First-principles data

| Compound | Space group | System | Functional | Remark | Result |
|---|---|---|---|---|---|
| AuAg2 | C2/m | -1.5% biaxial strain in the (001) plane | PBEsol | - | volume 16.6 Å³/atom |
| CdIn2GeN4 | I-42m | - | r2SCAN | - | theoretical band gap 0.45 eV |
| rhombohedral ZnCd₂Mg₂Te₅ | R3m | - | r2SCAN | - | mean electron mass 0.14 m_e |
| rhombohedral GdNaSe₂ | R-3m | under biaxial strain of -0.8% in the (0001) plane | PBEsol | - | volume 25.2 Å³/atom |
| trigonal Zn₂LaMgGe₂ | P-3m1 | - | BLYP | - | density of states within about 0.2 eV of the Fermi level 0.332 states/eV per atom |
| tetragonal Al₃NiRu₄Ti₂ | P4mm | - | PBEsol | - | phonon-limited resistivity at 300 K 22.7 μΩ cm |
| ilmenite cadmium metastannate | R-3 | uniaxial strain ∥ [11-20]: +0.75% | PBEsol | without LO-TO splitting | top optical phonon 594 cm-1 |
| Rb2CrF5 | P4/mmm | +4.5% biaxial strain in the (001) plane, other dimensions held | PBEsol | - | theoretical band gap 1.56 eV |
| Cd3AlB8 | P6/mmm | - | PBEsol | - | volume 10.3 Å³/atom |
| monoclinic Cu₆PtIrRh₄ | Cm | - | PET-OMAD-S (machine-learned potential) | - | bulk modulus 217 GPa |
| rhombohedral Zn₃MgSe₃Te | R3m | - | r2SCANh | - | theoretical smallest direct gap 1.786 eV |
| tetragonal OsLaSi₃ | I4mm | - | rev-vdW-DF2 | - | theoretical band gap 0.00 eV |